## Bi2SeTe2, 2D sheet, +2% biaxial strain in its plane
HSE06@PBE results
remark: doubtful
electron affinity (EA): 5.0 eV

## PtSe4Sn, 2D sheet
GGA-PBE results
electron affinity (EA): 4.6 eV

## Hf2TeSeS2, sheet, +1.5% biaxial strain in its plane
WC results
electron affinity (EA): 4.9 eV

## tungsten(IV) telluride, 2D sheet
SCAN results
electron affinity (EA): 3.6 eV